Calculated properties

Within HISS, a Si vacancy near the interface of pseudomorphic Si on Si0.75Ge0.25(001) (7.6 Å into the Si0.75Ge0.25 from interface 1, at a site bonded to 1 Ge + 3 Si) (remark: one site in one model; shallow levels aren't counted; a broken-symmetry spin state) is found to have a stable charge with the Fermi level at the VBM of Si0.75Ge0.25 of 1 e and a stable charge with the Fermi level at the CBM of Si0.75Ge0.25 of -1 e.
a free-standing (001) slab of monoclinic (P21/c) Hf$_{0.5}$Zr$_{0.5}$O$_2$ with 6 cation layers (Hf and Zr in alternate planes, 2×1 cell, bare, doped with 2 Gd for Hf and 1 O vacancy per 53 Å² cell, dopants in the middle layers) was studied in r2SCAN+rVV10 (remark: not checked against measurements), where its mean effective coordination number of Gd equals 6.5, its mean bond length of Gd equals 2.323 Å, its mean Bader charge of Gd equals 2.13 e, its shortest distance from Gd to Gd equals 4.87 Å, its shortest distance from Gd to O vacancy equals 2.17 Å and its mean change in the bond vectors far from the dopants equals 0.14 Å.
an O vacancy near the interface of a-Al$_2$O$_3$ on In$_2$O$_3$(001) in the bixbyite (Ia-3) structure (at a depth of 0.0 Å in amorphous Al$_2$O$_3$ from interface 2, with 2 Al and 2 In nearest neighbors) was studied in HSE (remark: one site in one model; a metastable level; the defect moves or rebonds away from this site; a nearby site is lower; a lower state of another sort isn't counted; not converged with the cell's size; this method missed its lab check; includes rebonding), where its vertical level above valence band of bixbyite In2O3 (charge 0 to +1) equals 1.28 eV and its mass-weighted displacement ΔQ between the charge states (+1/0) equals 15.8 amu^½ Å.
A Ni$_{\mathrm{Al}}$ center in wurtzite aluminium nitride (+1 charge state, spin-1, near-C_3v symmetry) was studied in r2SCAN on HSE06 geometries (remark: may be spin-contaminated), where its net spin on all the Al atoms equals 0.07 electrons, its net spin on all the N atoms equals 0.54 electrons and its net spin on all the Ni atoms equals 1.40 electrons.
an added oxygen atom in amorphous Cu$_{50}$Zr$_{50}$ (single cell, highest saddle point on the lowest-barrier percolation path, Zr neighbors at 1.98, 2.03 and 2.05 Å, no ZPE correction) was studied in RPBE on rescaled r2SCAN geometries (remark: not checked against measurements; a site's energy may be too low, if the glass itself settled; a most stable site has a host atom moved to another place, and a lower one may have been missed; for H in metallic glasses such barriers are mostly above the measured ones; a learned potential made the glass), where its activation energy of diffusion equals 1.66 eV.
Within r²SCAN, Rh interstitial in hydrogenated amorphous silicon carbonitride (a-SiCN:H, 21 at.% H) (defect charge +2, E$_F$ at mid-gap, mean over cells (lowest-energy site in each)) (remark: not checked against measurements; the glass is a bond-switching model; the guest binds to a flaw of the glass in some cells; the glass settled further in some cells; charge or spin leaves the guest in some cells) is found to have a solution energy (against bulk Rh) of 2.50 eV and a solution energy (against a free Rh atom) of -2.91 eV.
An O atom (bonded to 1 H at 0.97 Å, 1 Si at 1.76 Å and 1 Hf at 2.22 Å; bonded to the added H; 0.8 Å into the amorphous HfO2 from the interface) at an O vacancy with added H (charge +3; 0.5 Å into the amorphous HfO2 from the interface) in a stack of HfO$_2$ on (001) silicon was studied in r2SCAN ΔSCF on HSE06 geometries (remark: atoms' shifts narrowly missed their lab check; one small model of the interface; includes a wider rearrangement of the stack; atoms move off their sites; the passivant doesn't stay bonded at the defect), where its core-level O 1s binding-energy shift (relative to the same atom without the defect) equals 3.95 eV.
The (Fe$_{\mathrm{Ga}}$–O$_{\mathrm{N}}$) defect complex in hexagonal gallium mononitride (charge +1, spin 5/2, about Cs symmetry, nucleus: O with 3 Ga at 2.02 to 2.04 Å and 1 Fe at 2.03 Å, part of the defect, 2.03 Å from the atom with the most spin) was studied in HSE, where its isotropic ¹⁷O hyperfine coupling a equals -10.2 MHz, its axial ¹⁷O hyperfine coupling b (A∥ = a + 2b) equals -2.06 MHz, its quadrupole coupling eQVzz/h of ¹⁷O equals 1.20 MHz, its field-gradient asymmetry η equals 0.07, its net spin on the atom (in its Voronoi cell) equals 0.104 electrons and its net s spin on the atom (in its PAW sphere) equals 0.006 electrons.